DFT results

PBEsol gives Pb2ZrTiO6 (PZT 50/50) (Pmm2, No. 25) (remark: doubtful) a mean electron effective mass of 0.98 m_e. LDA gives AlGaInP3 (P3m1, No. 156) a mean electron effective mass of 0.11 m_e. PBEsol predicts that ZnCd3Se4 (Pm, No. 6) (uniaxial [100] strain of +2.4%) has a mean electron effective mass of 0.06 m_e. r2SCAN gives HfSnSi2O8 (Imm2, No. 44) ((001) in-plane biaxial strain of +1.6%, no out-of-plane cell relaxation) a mean electron effective mass of 0.35 m_e. PBEsol gives In3AlN4 (Pm) (-1.5% biaxial strain in the (001) plane) a mean electron effective mass of 0.08 m_e. LDA gives BaSrHfSnO6 (Pmmm) (-1.6% uniaxial strain along [010]) a mean electron effective mass of 0.35 m_e. r2SCAN gives orthorhombic cesium tin bromide a mean electron effective mass of 0.64 m_e. vdW-DF predicts that LaGa5Al2O12 (R3) has a mean electron effective mass of 0.30 m_e. revTPSS gives PbGeSTe (R3m, No. 160) a mean electron effective mass of 0.15 m_e. LDA predicts that PtHf3S8 (P2/m, No. 10) has a mean electron effective mass of 0.66 m_e. PBE predicts that Ba2ZrTiO6 (P4/mmm) (+2.4% shear strain between [100] and [001]) (remark: doubtful) has a mean electron effective mass of 0.67 m_e. PBE predicts that Nb2LiKO6 (R3m, No. 160) ((0001) in-plane biaxial strain of +1.6%, no out-of-plane cell relaxation) has a mean electron effective mass of 1.75 m_e. GLLB-SC predicts that ScGe2SbTe5 (P3m1, No. 156) (remark: doubtful: the k-points may have missed a band edge, or a crossing of bands) has a mean electron effective mass of 0.60 m_e. SCAN gives KCu2NbSe4 (Ama2) (remark: doubtful) a mean electron effective mass of 1.49 m_e. PBE+D3(BJ) predicts that Mo4SSe7 (P3m1, No. 156) has a mean electron effective mass of 0.59 m_e. TPSS predicts that CsCuCl2 (Cmcm) has a mean electron effective mass of 0.36 m_e. PBEsol predicts that T1-phase sodium niobate (under biaxial strain of -3% in the (001) plane) has a mean electron effective mass of 0.43 m_e. TPSS gives Zn3Cd2Se3Te2 (R3m, No. 160) (remark: doubtful: the gap is so narrow that the bands may be inverted) a mean electron effective mass of 0.07 m_e. PBEsol gives Al2BiLaO6 (P4_2/mcm, No. 132) a mean electron effective mass of 0.45 m_e. LDA predicts that Zr2SnCaO6 (Pmm2, No. 25) has a mean electron effective mass of 0.65 m_e. PBEsol predicts that InGa3P4 (P3m1, No. 156) has a mean electron effective mass of 0.16 m_e. PBEsol predicts that Zn2MgO3 (P3m1, No. 156) has a mean electron effective mass of 0.22 m_e. PBE predicts that β-NaFeO2-type zinc germanium nitride (under biaxial strain of -1.2% in the (010) plane) has a mean electron effective mass of 0.18 m_e. BLYP gives GaInAl2O6 (P-6m2, No. 187) a mean electron effective mass of 0.28 m_e. PBEsol predicts that Ge3Si5 (Cm, No. 8) (uniaxial [100] strain of +1.5%) (remark: doubtful: the gap is so narrow that the bands may be inverted) has a mean electron effective mass of 0.27 m_e. rSCAN gives Al8Te3Se3S2 (Pm, No. 6) a mean electron effective mass of 0.57 m_e. revPBE gives Ga7AlP8 (P3m1) (-3% biaxial strain in the (0001) plane, other dimensions held) a mean electron effective mass of 0.32 m_e. PBE predicts that SnC2O6 (C222, No. 21) has a mean electron effective mass of 0.64 m_e. r2SCAN predicts that Ag3PS4 (silver thiophosphate) (Pmn2_1, No. 31) (under biaxial strain of +1.2% in the (001) plane) has a mean electron effective mass of 0.25 m_e. GLLB-SC gives Hf2GeSiO8 (Cmm2) (+3.6% shear strain between [001] and [100]) a mean electron effective mass of 0.60 m_e. LDA gives In2Ga2Al3P7 (I-4m2) (-2% uniaxial strain along [001]) a mean electron effective mass of 0.33 m_e. PBE predicts that MgCd2SeTe2 (P3m1) has a mean electron effective mass of 0.08 m_e.